We ran r2SCAN+rVV10 on the reaction O-[C3H9Si]* + Co(iPr-amd)2 → O-Co(iPr-amd)* + [C3H9Si]iPr-amd (Co(iPr-amd)2 = bis(N,N'-diisopropylacetamidinato)cobalt) at a full inhibitor layer of (dimethylamino)trimethylsilane (bound by SiMe3(NMe2) + H* → SiC3H9* + C2H7N; 2.8 per nm²), less one molecule per cell, on amorphous SiO₂ with 4.1 OH per 100 Å² of surface (slab cell with a surface area of 1.45 nm²) (remark: not checked against measurements; one patch of a glass that a learned potential made; the slab has a lower form) and found that its reaction energy from the separated reactants to the adsorbed products is 1.63 eV. When the reaction [C4H9S]* + WOCl4 → Cl* + [C4H9S]WOCl3 at a full inhibitor layer of butanethiol (bound by BuSH → C4H9S* + ½ H2; 6.1 per nm²), less one molecule per cell, on W (110), bare (slab cell with a surface area of 1.48 nm²) is calculated with optB88-vdW//r2SCAN+rVV10 (remark: not checked against measurements; the reference layer relaxed to a lower form), the reaction energy including product desorption, relative to the separated reactants is 1.13 eV. We ran optB88-vdW//r2SCAN+rVV10 on the reaction O-H* + HfCpCl3 → O-HfCl3* + CpH (HfCpCl3 = trichloro(cyclopentadienyl)hafnium) at a full inhibitor layer of acetic acid (bound by AcOH + OH* → C2H3O2* + H2O; 6.7 per nm²), less one molecule per cell, on amorphous HfO₂ with 6.7 OH per 100 Å² of surface (slab cell with a surface area of 1.19 nm²) (remark: not checked against measurements; a surface atom is drawn up, over an unknown barrier; one patch of a glass that a learned potential made) and found that its reaction energy from the separated reactants to the adsorbed products is -0.82 eV and its reaction energy including product desorption, relative to the separated reactants is -0.32 eV. When the reaction [C6H5O3P]H* + MoCl5 → [C6H5O3P]MoCl4* + HCl at a full inhibitor layer of phenylphosphonic acid (bound by PhPO3H2 → PC6H6O3* + ½ H2; 4.5 per nm²), less one molecule per cell, on bare TiN(100) (1.78 nm² cell) is calculated with optB88-vdW//r2SCAN+rVV10 (remark: not checked against measurements), the reaction energy from the separated reactants to the adsorbed products is 0.20 eV and the reaction energy including product desorption, relative to the separated reactants is 0.10 eV. When the reaction Cu(hfac)2 → Cu(hfac)* + hfac* (Cu(hfac)2 = bis(hexafluoroacetylacetonato)copper) at a full inhibitor layer of aniline (bound by aniline → C6H6N* + ½ H2; 1.9 per nm²) on Ru (0001), bare (slab cell with a surface area of 1.57 nm²) is calculated with rev-vdW-DF2//r2SCAN+rVV10 (remark: not checked against measurements), the reaction energy from the separated reactants to the adsorbed products is -2.78 eV. We ran rev-vdW-DF2//r2SCAN+rVV10 on the reaction Ru(EtCp)2 → Ru(EtCp)* + EtCp* (Ru(EtCp)2 = bis(ethylcyclopentadienyl)ruthenium) on Cu (100), bare (slab cell with a surface area of 1.01 nm²) (remark: not checked against measurements) and found that its reaction energy to the adsorbed products relative to the separated reactants (annealed surface) is -1.16 eV.